{"compound": "KScO2", "space_group": "P63/mmc", "system": "(11-20) surface, 8.0 Å film", "method": "HSE12", "remark": "doubtful: it includes the strain energy of another functional's geometry", "E_surf [J m⁻²]": 1.06}
{"compound": "Mo5Al3", "space_group": "I4/mcm, tetragonal", "method": "PET-MAD-S 1.6 (machine-learned potential)", "shear modulus (VRH average) [GPa]": 110.5, "VRH-averaged elastic modulus E [GPa]": 278.5, "ν (Hill average)": 0.261, "longitudinal sound velocity v_l (polycrystalline) [km/s]": 6.685, "isotropic aggregate V_S [km/s]": 3.803, "Debye temperature from elastic constants [K]": 507.7}
{"compound": "Nb2Pt3S2Se8", "space_group": "C2/m, monoclinic", "method": "rev-vdW-DF2", "E_f [eV per atom]": -0.55}
{"compound": "HfScMn4Al8", "space_group": "P4/mmm, tetragonal", "method": "DFT (r2SCAN)", "remark": "doubtful", "bulk modulus B [GPa]": 99}
{"compound": "CaAgCu4", "space_group": "F-43m, cubic", "system": "Hf_Ca defect, 1 out of 4", "method": "DFT-PBEsol", "ΔE_sub [eV]": -0.19}
{"compound": "IrCoGe2", "space_group": "Fm-3m, cubic", "system": "(110) surface plane, 8.5 Å thick film", "method": "optB86b-vdW+SOC", "theoretical band gap [eV]": 0.00}
{"compound": "NbMnIrAl", "space_group": "F-43m, cubic", "method": "hybrid DFT (HSE06)", "remark": "doubtful", "theoretical direct gap E_g,dir [eV]": 0.884}
{"compound": "HfNiSi3", "space_group": "Cmmm, orthorhombic", "system": "(100) surface plane, 7.7 Å thick film", "method": "optPBE-vdW", "DOS within ~0.2 eV of E_F [states/eV per atom]": 0.373}
{"compound": "Ga6As5Sb", "space_group": "Pm", "system": "neutral Ga vacancy (site 6 of 6), 48-atom cell, from the pure elements", "method": "DFT (r2SCAN)", "remark": "doubtful", "defect formation energy [eV]": 3.10}
{"compound": "Ti5TaIn4", "space_group": "P4/mmm", "system": "(110) surface, 8.3 Å film", "method": "DFT (r2SCAN)", "theoretical band gap [eV]": 0.00}
{"compound": "UCd2O5", "space_group": "C2/c, monoclinic", "system": "N_O defect (site 2 of 3), 1 out of 20", "method": "PBEsol+U", "total spin moment m_s of the cell [μB]": 1, "largest on-site spin moment [μB]": 0.569}
{"compound": "germanium monosulfide", "space_group": "R3m, rhombohedral", "system": "(11-20) surface plane, 11.3 Å thick film", "method": "DFT-PBEsol", "theoretical band gap [eV]": 0.79, "observed": "bulk GeS (Pnma): band gap = 1.77 eV (298 K)"}
{"compound": "CsK3NiO4", "space_group": "Cm, monoclinic", "method": "optPBE-vdW", "DOS within ~0.4 eV of E_F [states/eV per atom]": 0.650, "spin polarisation near the Fermi level [%]": -79.07, "largest on-site spin moment [μB]": 0.827}
{"compound": "AlGaN2", "space_group": "P3m1, trigonal", "system": "(11-20) surface plane, 4.7 Å thick film", "method": "PET-OMAD-S+D3(BJ) (machine-learned potential)", "E_surf [J m⁻²]": 2.56}
{"compound": "CaSb", "space_group": "P63/mmc, hexagonal", "method": "DFT (r2SCAN)", "V/N [Å³ per atom]": 32.6}
{"compound": "CoCu3Al4", "space_group": "P4/mmm, tetragonal", "system": "(110) surface plane, 10.3 Å thick film", "method": "WC", "remark": "doubtful: it includes the strain energy of another functional's geometry", "E_surf [J m⁻²]": 1.51}
{"compound": "CsKNa2Te2", "space_group": "P-3m1", "system": "(10-10) surface, 13.9 Å film", "method": "sX-LDA", "theoretical direct gap E_g,dir [eV]": 1.533}
{"compound": "Ir3Co4", "space_group": "Imm2, orthorhombic", "method": "DFT-PBEsol", "remark": "not the ground state", "DOS within ~0.4 eV of E_F [states/eV per atom]": 1.323, "spin polarisation near the Fermi level [%]": -13.29, "largest on-site spin moment [μB]": 1.575}
{"compound": "Yb3Pd4", "space_group": "R-3, rhombohedral", "system": "Ca_Yb defect, 1 out of 12", "method": "DFT (r2SCAN)", "length of lattice vector a [angstrom]": 13.04, "unit-cell parameter c [angstrom]": 5.724, "mean distance between the dopant and its 10 nearest neighbours [angstrom]": 3.050, "relative change in volume per atom [%]": 0.250}
{"compound": "Ca6IrAg5", "space_group": "Cmmm, orthorhombic", "system": "(100) surface plane, 7.6 Å thick film", "method": "MACE-MPA-0 (machine-learned potential)", "E_surf [J m⁻²]": 0.56}
{"compound": "In5Al", "space_group": "Fmmm", "system": "Ga substituting for Al, 1 in 4", "method": "PET-MAD-S 1.6 (machine-learned potential)", "remark": "doubtful", "ΔE_sub [eV]": -0.10}
{"compound": "SnGeO4", "space_group": "Pmmm, orthorhombic", "method": "DFT (r2SCAN)", "V/N [Å³ per atom]": 10.8}
{"compound": "CoCu7", "space_group": "P21/m, monoclinic", "system": "(010) surface plane, 5.0 Å thick film", "method": "hybrid DFT (HSE06)", "remark": "doubtful", "WF [eV]": 4.25}
{"compound": "Ba2ZnO2Cl2", "space_group": "C2/m, monoclinic", "system": "neutral Va_O defect, supercell size: 28 atoms", "method": "DFT (r2SCAN)", "mean outward displacement of first-shell atoms from the defect site [angstrom]": -0.214, "maximum host-atom displacement [angstrom]": 0.214}